formula, case, theory, remark, result
"OH-terminated α-Al2O3(1-102) with terminal and bridging OH densities of 4.1 and 4.1 nm⁻², respectively", "N atom (bonded to 2 C, and to Al of the surface) of intact adsorbed pyridine, coverage 0.82 per nm²", r²SCAN ΔSCF on r²SCAN+rVV10 geometries, not checked against measurements, nitrogen 1s core-level binding energy shift relative to N with 2 C neighbours in gaseous pyridine 0.07 eV; initial-state part of the N 1s shift (relative to N bonded to 2 C in gaseous pyridine) 1.31 eV; final-state (screening) part of the N 1s shift (relative to N bonded to 2 C in gaseous pyridine) -1.24 eV
bare (10-10)-oriented β-Si3N4 surface, "N atom (bonded to 2 C and Si, and to Si of the surface) of intact adsorbed SiMe3(NMe2), coverage 0.76 per nm²", PBEsol ΔSCF on r²SCAN+rVV10 geometries, not checked against measurements; a bond of the surface opens, N 1s core-level shift (CLS) from the N site with 2 C and one Si as nearest neighbors in an isolated DMATMS molecule 2.71 eV
Si3N4/GaN stack with interfaces on the polar GaN faces, N atom (bonded to 3 Si at 1.71 to 1.78 Å; 4.8 Å from the defect's centre; 5.3 Å into the amorphous Si3N4 from the interface at the N face (000-1) of GaN) at an N vacancy (charge 0; spin moment 1 μB; 5.1 Å into the amorphous Si3N4 from the interface at the Ga face (0001) of GaN) in a stack, r²SCAN ΔSCF on HSE06 geometries, atoms' shifts narrowly missed their lab check; one small model of the interface; the mean of any spin-split line; includes a wider rearrangement of the stack; atoms move off their sites; a lower structure may be missing; includes this model's interface dipole, ΔBE(N 1s) vs. the interior average of defect-free GaN -0.12 eV
bare AlN(10-10), "surface N atom (bonded to 3 Al, and to Ru of the adsorbate; level with the adsorbate-free surface's top heavy atom; one of 2 alike) beside adsorbed RuCp2 (with a ligand detached from its metal), coverage 1.08 per nm²", PBEsol ΔSCF on r²SCAN+rVV10 geometries, "its lab check passed, but had no case like this; partly dissociated, with a bond stretched by over 18%", N 1s CLS relative to the substrate component -0.26 eV
OH-terminated α-cristobalite SiO2(101) bearing 4.9 single Si–OH groups per square nanometer, "N atom (in C6H18N3V; bonded to 2 C and V; one of 3 alike) of the adsorbed product of the step O-H* + V(NMe2)4 → O-V(NMe2)3* + HNMe2, coverage 0.61 per nm²", PBEsol ΔSCF on r²SCAN+rVV10 geometries, not checked against measurements; the product may have lower forms, N 1s binding energy shift relative to N bonded to 3 H in gas-phase NH3 -1.83 eV